Calculated properties

Crystal & System & Theory & Remark & ¹⁷O NMR quadrupolar coupling parameter C_Q [MHz] \\
\hline
InGaZnO$_{4}$ in a low-density amorphous state at 5.24 g/cm³ & O atom (bonded to 2 In and 1 Ga; 3.68 Å from the defect) at an O vacancy holding one H (charge -1; as H on metal; the missing O was bonded to 2 In and 2 Zn; nearest metals In at 1.5 Å, In at 2.1 Å, Zn at 2.5 Å, Zn at 2.6 Å and Ga at 3.9 Å) & LAK on r2SCAN geometries & such values missed their lab check; a learned potential made the glass; metals trap two of the electrons, and in HSE06 such forms are almost never as stable as charge +1 & 4.13 \\